Simulation summary

Crystal; Space group; Theory; Magnetic moment per atom [μB/atom]
Ca2ZrO4; P4_122; HSE06; 0.00
U3Ni4Si4; Immm; r2SCAN; 0.01
Fe2Co13; C2/m; r2SCAN; 2.04
NbGe; P213; r2SCAN; 0.00
TiVC; I-42d; r2SCAN; 0.00
TiTeSe; P3m1; r²SCAN+D4; 0.00
Sn7GeO8(SO4)8; P-1; r²SCANh; 0.00
KGa2PS6; P1; HSE06; 0.00